compound	system	theory	remark	result
orthorhombic (Pca2_1) Hf₀.₅Zr₀.₅O₂(001) ferroelectric capacitor with N-terminated TiN(111) electrodes at zero bias	8 cation planes thick, ordered alloy, rock-salt TiN strained to fit the film, abrupt single-domain model, polarization counted from cubic fluorite, with 1/2 O added for each outermost cation at its top interface, at the bottom electrode	LDA on r²SCAN+rVV10 geometries	the same calculation in r2SCAN+rVV10 missed its lab check; an electrode reconstructed; includes any change in the interface's bonding	Φ_n(P away from electrode) − Φ_n(P toward electrode) -2.00 eV
shorted metal-ferroelectric-metal structure of Pca2_1 ZrO₂(001) with W(110) as top and bottom electrodes	8 cation planes thick, bcc W strained to fit the film, abrupt single-domain model, polarization counted from cubic fluorite, with 1/2 N added for each outermost cation at its top interface, at the top electrode	PBEsol on r²SCAN+rVV10 geometries	the same calculation in r2SCAN+rVV10 missed its lab check; includes any change in the interface's bonding	Φ_n(P away from electrode) − Φ_n(P toward electrode) 0.00 eV
shorted metal-ferroelectric-metal structure of Pca2_1 HfO₂(111) with Ru(0001) as top and bottom electrodes	6 cation planes thick, hcp Ru strained to fit the film, abrupt single-domain model, polarization counted from cubic fluorite, with 1/2 O removed for each outermost cation at its top interface, at the bottom electrode	r²SCAN+rVV10	this method missed its lab check; includes any change in the interface's bonding	Φ_n(P away from electrode) − Φ_n(P toward electrode) -0.31 eV; effective screening length λ_eff -0.042 Å
FE Hf₀.₅Zr₀.₅O₂(001) (Pca2_1) between Si-terminated CoSi₂(001) plates with no voltage across them	8 cation planes thick, ordered alloy, fluorite-type CoSi2 strained to fit the film, abrupt single-domain model, polarization counted from cubic fluorite, with 1/2 H added for each outermost cation at its top interface, at the bottom electrode	RPBE on r²SCAN+rVV10 geometries	the same calculation in r2SCAN+rVV10 missed its lab check; the electrode is strained by up to 5.1%; includes any change in the interface's bonding	Φ_n(P away from electrode) − Φ_n(P toward electrode) -0.07 eV